DFT (r2SCAN) gives trigonal ordered Sn1.5Ge0.5C in P3m1 a volume of 20.5 Å³ per atom.
DFT (PBE) gives cubic ordered AgI0.75Cl0.25 in Pm-3m a mh* (harmonic average over directions) of 0.415 m_e, a Voigt–Reuss–Hill shear modulus of 10.14 GPa, a Hill-averaged Young's modulus of 27.83 GPa, an elastic stiffness c11 of 52.78 GPa and an elastic stiffness c12 of 28.24 GPa.
DFT (r2SCAN) predicts that HfZrO4 in Pc (-1.6% biaxial strain in the (001) plane) has a distance from Zr to its farthest first-shell neighbor of 2.235 Å and an out-of-plane strain ε⊥ for the (001) orientation of 1.087 %.
PET-OMat-S (machine-learned potential) predicts that ZrMo3N4 in C2/m has an incompressibility of 267 GPa.